Co6BP (C2); r²SCAN; site-projected magnetic moment of B -0.09 Bohr magnetons